Calculated properties

ωB97M-V/SMD//B3LYP-D4 predicts that the aqueous oxidation of the Si-C bond of SiF3-CH2SiH3 (a cluster model of SiC or SiCO) by H2O2 with F⁻ (3 further explicit waters, etchant at 1 mol/L, its parts already together, multistep oxidation) (remark: this method missed its lab check; no saddle was found, so a constrained structure stands in for it) has an electronic energy of the first transition state relative to the separated reactants (Si-F forms) of -24.6 kJ/mol.